Al2 As1 Ga2 P3 [Pmm2]; DFT-PBE; Voigt–Reuss–Hill shear modulus 46.70 GPa; Young's modulus (Voigt–Reuss–Hill average) 116.2 GPa
La4Ag8Mg3In [Pm-3m]; PET-MAD-S 1.6 (machine-learned potential); Voigt–Reuss–Hill shear modulus 3.34 GPa; Young's modulus (Voigt–Reuss–Hill average) 9.83 GPa; maximum zone-centre vibrational frequency of the computational cell 165.1 cm⁻¹; enthalpy of mixing ΔH<sub>mix</sub> from the Fm-3m end members LaAg<sub>2</sub>In and LaAg<sub>2</sub>Mg -0.961 meV per atom; ν<sub>H</sub> 0.472; polycrystalline longitudinal elastic wave velocity v<sub>l</sub> 2.991 km/s